Formula & Space group & System & Method & Lowest optical phonon at the zone centre (negative if imaginary) [cm⁻¹] \\
\hline
cubic MgYCu$_{2}$ & Fm-3m & - & DFT (PBEsol) & 83.64 \\
tetragonal Hf$_{4}$CoPd & P4/mmm & - & DFT (r2SCAN) & 53.98 \\
Bi4Te4SeS & P2/m & - & r²SCAN+rVV10 & 35.86 \\
Cu2ZnSnSe3Te & Cm & +2.4% biaxial strain in the (001) plane, other dimensions held & DFT (r2SCAN) & 59.97 \\